Simulation summary

InGaZnO$_4$ (amorphous, quench rate = 3 K/ps), Zn atom (bonded to 4 O at 1.90 to 2.06 Å), quenched structure 5, no defects by HSE06 on r2SCAN geometries (remark: such values missed their lab check; a learned potential made the glass) → QCC C_Q for Zn-67 -17.6 MHz